Simulation summary

Calculations on a (100)-oriented ScCo4Sb2 surface (P42/mnm, tetragonal) (10.9 Å thin film) with GGA-PBEsol yield a work function of 4.59 eV.